MoSTe [R3m], sheet, 2 layers by LDA -> cleavage energy E_cl 0.42 J/m²
Pt3SSe5 [#8], 2D form, 1-layer slab by LDA -> cleavage energy E_cl 0.46 J/m²
CdI2-type VTe2, 2D form, 3L by PBE+D3(BJ) -> cleavage energy E_cl 0.66 J/m²
monoclinic InSe [#12], 2D form, 4L by r2SCAN+D3(BJ) -> cleavage energy E_cl 0.43 J/m²
Ge2SSe [#11], 2D form, 2L by LDA -> cleavage energy E_cl 0.57 J/m²
As2S3 [#2], 2D form, 1-layer slab by LDA (remark: doubtful: it includes the strain energy of another functional's geometry) -> cleavage energy E_cl 0.25 J/m²
WSeTe [#62], 2D form, 2L by PET-OMAD-S+D3(BJ) (machine-learned potential) -> cleavage energy E_cl 0.93 J/m²
TiSnPtSe6 [Cm], sheet, 1 layer by PET-OMat-S+D3(BJ) (machine-learned potential) -> cleavage energy E_cl 0.47 J/m²
3R-MoS2 [R3m], sheet, 2 layers by PBE+D3(BJ) -> cleavage energy E_cl 0.55 J/m²
rhombohedral BN, 2D form, 3L by LDA -> cleavage energy E_cl 0.16 J/m²
Ti2CO2 [#119], 2D form, 3L by MACE-MPA-0+D3(BJ) (machine-learned potential) -> cleavage energy E_cl 1.02 J/m²
rhombohedral Bi2Se3 [#166], 2D form, 2L by PET-OMat-S+D3(BJ) (machine-learned potential) -> cleavage energy E_cl 0.37 J/m²